DFT results

Formula & Space group & Case & Functional & Remark & Result & measured \\
\hline
Bi$_{2}$CoZr$_{2}$Hf$_{4}$ & No. 38 & - & DFT (PBEsol) & - & bulk modulus B$_{0}$ 122 GPa & - \\
Mo4VN4 & I4/m & - & PET-OMat-S (machine-learned potential) & without LO-TO splitting & highest Γ-point phonon frequency 551 cm^-1 & - \\
PbCdRb$_{2}$ & No. 63 & constrained to the Cs$_{2}$CdPb lattice & DFT (PBEsol) & - & average distance from each atom to its closest neighbor 3.430 Å; average Rb-site bond length (15 nearest neighbors) 4.290 Å & - \\
AgTlMnTe2 & F222 & - & TASK & - & magnetic moment 0.00 μB per atom & - \\
GdF$_{3}$ & No. 176 & - & WC & - & calculated E$_{g}$ 4.53 eV & GdF3 (Pnma): band gap 11.0 eV (film) \\
As$_{2}$S$_{3}$ & No. 62 & - & rev-vdW-DF2 & - & formation energy per atom -0.22 eV per atom & As2S3 (orpiment, P21/c): formation enthalpy -88.7 kJ/mol (single crystal, 298 K) \\
Zn$_{2}$Ir$_{2}$La & No. 139 & +1.8% shear deformation between [100] and [001] & r2SCAN meta-GGA & - & average DOS within approximately ±0.2 eV of the Fermi level 0.407 states/eV per atom; energy relative to the unstrained structure 0.397 meV per atom; shear stress τ 0.379 GPa & - \\
Rh$_{2}$Cr & No. 139 & - & DFT (PBEsol) & without LO-TO splitting & highest Γ-point phonon frequency 288 cm^-1 & - \\
BeO2 & Pa-3 & - & HSE12s & - & CBM effective mass 1.33 mₑ & - \\
C$_{4}$H$_{4}$Cl$_{2}$ & No. 2 & pressure: 4.5 GPa & PBEsol+D3 & doubtful & orientationally averaged effective hole mass (harmonic average) 1.921 mₑ & - \\
In$_{5}$N$_{3}$PAs & No. 160 & - & DFT (PBEsol) & - & formation energy per atom 0.08 eV per atom & - \\
CuIr$_{3}$Zr$_{2}$Si$_{4}$ & No. 115 & biaxial ε$_{∥}$ = +2%, (001) plane & r2SCAN meta-GGA & - & calculated E$_{g}$ 0.00 eV & - \\